Calculated properties

| formula | symmetry | system | theory | remark | calculated bandgap energy [eV] |
|---|---|---|---|---|---|
| Ir₂Ni | - | (001) thin film, about 12 Å thick ({110} on the underlying cubic axes) | HSE06 | - | 0.00 |
| MgGa₂Se₂Te₂ | P1 | - | LDA | - | 1.37 |
| Ru₂Co₂CuAl₅(101) surface | P4/mmm | 11.6 Å film | PBEsol | - | 0.00 |
| Pb₃Sn₂SSe₄(100) surface | I4/mmm | 4.2 Å film | HSE06 | - | 1.93 |
| Ba | - | (0001) thin film, about 14 Å thick, with Sr for the outermost Ba | HSE12 | - | 0.00 |
| ordered Ga₀.₄Al₀.₆As₀.₂Sb₀.₈(010) surface | Cm | 4.3 Å film | HSE06 | - | 2.04 |
| CrWN₂(112̄0) surface | R3m | 7.1 Å film | HSE06 | not the ground state | 0.00 |
| Y₈Ag₂Ga | - | (100) thin film, about 8 Å thick (on the ordered crystal's own axes), with Cu for the outermost Ag | WC | - | 0.00 |
| EuC₂(100) surface | I4/mmm | 9.5 Å film | HISS | - | 0.00 |
| ordered SrMg₀.₅Zn₀.₅ | P4/mmm | - | HSE06 | - | 0.00 |
| YAu₆Al | C2/m | - | HSE06 | - | 0.00 |
| MgAg₈Sn₂(100) surface | C2/m | 14.6 Å film | r2SCAN | - | 0.00 |